First-principles data

1. distorted cubic TaN(100) without adsorbates, surface Ta atom (bonded to 5 N, and to N of the adsorbate; 0.5 Å below the adsorbate-free surface's top heavy atom; one of 2 alike) beside intact adsorbed Sn(NMe2)4, adsorbed at a surface density of 0.65 × 10¹⁴ per cm²: r2SCAN ΔSCF on r2SCAN+rVV10 geometries (remark: its lab check passed, but had no case like this; the thin slab distorts; the surface is metastable, as it has a lower form; the slab is probably too thin, so it may be 0.4 eV off; at best metastable, as a reacted form is lower) Ta 4f7/2 relative binding energy (substrate line set to zero) -0.12 eV, initial-state term of ΔEB(Ta 4f7/2) relative to the substrate line -0.24 eV, final-state contribution to the Ta 4f7/2 core-level shift relative to the substrate peak 0.12 eV